{"compound": "MnGe", "space_group": "C2/m", "method": "r²SCAN", "Mn 3d orbital occupancy per atom": 5.6, "DOS-weighted average of E − EF over occupied Mn 3d states [eV]": -2.90, "Ge 4s orbital occupancy per atom": 1.5, "DOS-weighted average of E − EF over occupied Ge 4s states [eV]": -8.82, "Ge 4p orbital occupancy per atom": 3.1, "DOS-weighted average of E − EF over occupied Ge 4p states [eV]": -3.22}